Formula, Case, Functional, Remark, Si-29 contact hyperfine constant [MHz], Anisotropic HF interaction constant b for ²⁹Si (defined by A∥ = a + 2b) [MHz]
silicon-I, "interstitial technetium atom, charge 0, spin 1/2, about D2d symmetry, nucleus: Si with 4 Si at 2.36 Å, 5.93 Å from the atom with the most spin, mean of 8 alike", r2SCAN on HSE06 geometries, sensitive to the k-mesh; the isotropic part lacks core polarization, -9.65, -0.64